Computed values

Formula; Symmetry; System; Theory; Remark; Result
SnSi4C2Ge3; Imm2; (100) surface, 7.0 Å film; HSE06; -; calculated band gap E_g 0.67 eV
Ti2WSi2; -; (101) film, about 11 Å thick (on the ordered crystal's own axes), with Nb for the outermost Ti; r²SCAN; -; workfunction 3.95 eV
Ga6 Se1 Te5; -; Hg substituting for Ga (site 2 of 6) in a sheet, site fraction 1/18; LDA; doubtful: it includes the strain energy of another functional's geometry; ΔE_sub 1.22 eV
Ag2GeTe3; Cmc21; (010) surface, 3.8 Å film; HSE06; -; calculated direct band gap 1.996 eV
Cd1 Pb4 S5; I4/m; (100) surface, 9.2 Å thick film; HISS; -; calculated band gap E_g 1.95 eV
C1 Fe2 Ru1 Sc1; P4/mmm; neutral Ru monovacancy, supercell size: 30 atoms; r²SCAN; doubtful; density of states within about 0.4 eV of the Fermi energy 0.691 states/eV per atom
In1 Se2 Y1; R3m; -; PBEsol; -; average volume per atom 27.3 A^3/atom
La2WO6; P21/c; neutral H interstitial, 36-atom cell, from the pure elements; r²SCAN; -; defect formation energy 0.57 eV